Calculated properties

K2CdThTe2S2 (P2/m, monoclinic) | rev-vdW-DF2 (remark: doubtful: it includes the strain energy of another functional's geometry) | ΔE_mix vs. P2/m K2CdThTe4 and P2/m K2CdThS4: -7.212 meV/atom